DFT results

When ZrTiSe2Te2 in P3m1 is calculated with LDA, the electronic DOS in a window of about ±0.2 eV centered on the Fermi energy is 0.382 states/eV per atom.

We ran HSE06 on Mg4PdTl in I422 and found that its electronic DOS in a window of about ±0.2 eV centered on the Fermi energy is 0.295 states/eV per atom, its elastic stiffness constant C11 is 52.29 GPa, its elastic stiffness constant C12 is 74.51 GPa, its elastic stiffness constant C13 is 31.26 GPa, its elastic stiffness constant C33 is 105.2 GPa and its elastic stiffness constant C44 is 17.11 GPa.